Simulation summary

Formula & Case & Functional & Remark & Result \\
\hline
the Σ41 (443)[1-10] symmetric tilt grain boundary in CsCl-type NiAl & - & r²SCAN & not checked against measurements & W$_{sep}$ 3.34 J/m2 \\
CSL Σ3 symmetric tilt grain boundary on (112), tilt axis [1$\bar{1}$0], in fcc Ag & - & GGA-PBEsol & not checked against measurements; a lower structure may exist; the work of separation may be too high; may depend on the cell's size & W$_{sep}$ 1.88 J/m2 \\
Σ87 (11 -7 2)[11-2] symmetric tilt grain boundary in bcc Mo & - & RPBE & not checked against measurements & W$_{sep}$ 3.80 J/m2 \\
fcc-Rh(001)/C/fcc-Rh(001) with an interfacial C areal density of 6.9 nm⁻² & stacking from bottom to top, close-packed rows parallel & RPBE & the same calculation in r2SCAN missed its lab check; an idealized interface & work of separation W$_{sep}$ at the weakest plane 2.99 J/m2 \\
Σ43 (335)[1-10] symmetric tilt grain boundary in diamond-cubic Ge & - & GGA-PBEsol & not checked against measurements; may depend on the cell's size & W$_{sep}$ 1.80 J/m2 \\
Σ55 (756)[11-2] symmetric tilt grain boundary in fcc Al & - & RPBE & not checked against measurements & W$_{sep}$ 1.20 J/m2 \\
the Σ51 (551)[1-10] symmetric tilt grain boundary in fcc Ir & - & GGA-PBEsol & not checked against measurements; the cut leaves faces that lie above the crystal's plain ones & W$_{sep}$ 5.58 J/m2 \\
Σ59 (553)[1-10] symmetric tilt grain boundary in rock-salt TiC & - & GGA-PBEsol & not checked against measurements & W$_{sep}$ 5.44 J/m2 \\
Σ19 (532)[$\bar{1}$11] symmetric tilt grain boundary in CsCl-type RhAl & - & RPBE & not checked against measurements & W$_{sep}$ 2.61 J/m2 \\
fcc-Cu(001)/N/fcc-Cu(001) with an interfacial N areal density of 7 nm⁻² & stacking from bottom to top, close-packed rows parallel & GGA-PBEsol & the same calculation in r2SCAN missed its lab check; an idealized interface & work of separation W$_{sep}$ at the weakest plane 1.94 J/m2 \\
the Al-terminated θ-CuAl2(110) / 8.2 Si atoms per nm² / Al2-terminated θ-CuAl2(110) junction & listed from the bottom up, close-packed rows parallel & r²SCAN & this method missed its lab check; an idealized interface; the parted faces rebuild & work of separation W$_{sep}$ at the weakest plane 1.57 J/m2 \\
Σ25(534)[11$\bar{2}$] symmetric tilt GB in bcc Ta & - & RPBE & not checked against measurements & W$_{sep}$ 3.89 J/m2 \\